{"formula": "NaLi3GeO4", "sg": "I41/a, tetragonal", "xc": "r2SCAN", "effective mass of electrons [m0]": 0.52}
{"formula": "CrMnRu2", "sg": "Amm2, orthorhombic", "xc": "r2SCAN", "nearest-neighbour Cr–Mn distance [angstrom]": 2.41, "nearest-neighbour Mn–Ru distance [angstrom]": 2.48, "nearest-neighbour Cr–Ru distance [angstrom]": 2.49}
{"formula": "BaMg2In", "sg": "P4/nmm, tetragonal", "xc": "r2SCAN", "nearest-neighbour Mg–In distance [angstrom]": 2.98, "nearest-neighbour Ba–In distance [angstrom]": 3.60}
{"formula": "Sc2CrRh5B2", "sg": "P4/mbm, tetragonal", "xc": "r2SCAN", "abs. cross section per particle volume (small sphere in water, 400–700 nm) [μm²/μm³]": 14, "abs. cross section per particle volume (small sphere in water, 700–1350 nm) [μm²/μm³]": 4.5}
{"formula": "Ac2MgSnO6", "sg": "P21/c, monoclinic", "xc": "r2SCAN", "theoretical smallest direct gap including spin–orbit coupling (SOC) [eV]": 4.67}
{"formula": "LaAlUO6", "sg": "P-31c, trigonal", "xc": "HSE06", "theoretical direct band gap [eV]": 3.74, "theoretical Eg^SOC [eV]": 3.54, "theoretical smallest direct gap including spin–orbit coupling (SOC) [eV]": 3.56}
{"formula": "Cu5Au6Ge", "sg": "Cmmm, orthorhombic", "xc": "r2SCAN", "Cu-3d N(EF) per eV per Cu atom": 0.11, "Au-5d N(EF) per eV per Au atom": 0.099, "Ge-4s N(EF) per eV per Ge atom": 0.11, "Ge-4p N(EF) per eV per Ge atom": 0.55}
{"formula": "MgTiPdIn", "sg": "P4mm, tetragonal", "xc": "r2SCAN", "magnetic moment at the Ti site [μ_B]": 0.76, "magnetic moment at the Pd site [μ_B]": 0.07}